Computed values

* tetragonal PbMg₄SeTe₄ (I4/mmm): PET-MAD-S 1.6 (machine-learned potential) bulk modulus 46 GPa
* trigonal In₃Ga₅Se₅S₃ (P3m1), under biaxial strain of +0.75% in the (0001) plane: r2SCAN+D3(BJ) volume 25 Å³ per atom
* trigonal SrSn₂S₃ (P3̄m1): PET-MAD-S 1.6 (machine-learned potential) (remark: without LO-TO splitting) top optical phonon 252 cm⁻¹
* Pt8AgAu (P2/m): HSE06 hybrid DFT volume 16 Å³ per atom